GaMg2SnSr2 (P21/m) by PET-OMAD-S (machine-learned potential) → volume per atom 28.3 A^3/atom
Ca2ZnNAs (P21/m) by PET-OMAD-S+D3(BJ) (machine-learned potential) (remark: without LO-TO splitting) → maximum zone-center phonon frequency (no LO-TO splitting) 642 cm⁻¹
GaB2P3 (Cm), As substituting for P (site 2 of 6), 1 in 12 by DFT-LDA (remark: doubtful: it includes the strain energy of another functional's geometry) → substitutional energy 0.64 eV
ordered Pt3Ge1.5Si0.5 (Amm2) by DFT (PBEsol) → calculated band-gap energy 0.00 eV
PbS2SeSn2 (Cmc21), (100) facet, 11.3 Å thin film by r2SCAN meta-GGA → IP 4.54 eV
N5Ti2VZr2 (I4mm), neutral vanadium on the Zr site (site 1 of 2), supercell of 50 atoms by r2SCAN+D3(BJ)-ATM → density of electronic states g(E) within roughly 0.4 eV on either side of the Fermi level 0.444 states/eV per atom, spin polarization around the Fermi energy 15.86 %, cell spin magnetic moment 10.69 Bohr magnetons, maximum site-projected spin moment 1.682 Bohr magnetons
Ti3Ta2NbRu6 (Fmm2), V substituting for Ti (site 3 of 3), 1 in 6 by r2SCAN meta-GGA → substitutional energy 1.03 eV
AlTa2 (I4/mcm), (101) facet, 13.9 Å thin film by WC → E_vac − E_F 3.94 eV
zinc telluride (F-43m), Ga-on-Zn substitution (GaZn), 12.5% Ga doping by vdW-DF3-opt1 → calculated largest spacing between adjacent energy levels near the Fermi level 0.381 eV, calculated occupied-unoccupied gap 0.000 eV; vs measured: undoped ZnTe (F-43m): band gap 2.2 eV (approximate)
CuLa4Mg (P4/mmm), (110) facet, 10.4 Å thin film by EV93 → E_vac − E_F 2.53 eV
B2CoIr5Mg2 (P4/mbm), neutral missing Co atom (VCo), supercell of 40 atoms by r2SCAN meta-GGA → mean radial shift ⟨Δr⟩ of the defect's first neighbours (negative if inward) -0.052 Å, maximum atomic displacement in the host lattice 0.116 Å
Co3GeY2 (P63/mmc), neutral missing Ge atom (VGe), 36-atom host supercell, chemical potentials taken from the elemental phases by r2SCAN+rVV10 (remark: doubtful: the cells may be in different spin or electronic states, so their differences needn't come from the stated change) → E_f 1.31 eV